Computed values

compound	symmetry	functional	formation energy [eV per atom]
MoTeO6	R-3	r2SCANh	-1.4